Simulation summary

| Compound | Space group | Case | Theory | Dimensionless electron–phonon coupling λ_el-ph | Mean free path l_e of conduction electrons at 300 K [nm] | measured |
|---|---|---|---|---|---|---|
| elemental lithium | Fm-3m | +2.4% equibiaxial strain in (110) | DFT-PBEsol | 0.347 | 11.33 | unstrained Li (phase not stated): electron–phonon coupling constant = 0.45 (point-contact (transport-like) lambda, free-electron model, point-contact spectroscopy) |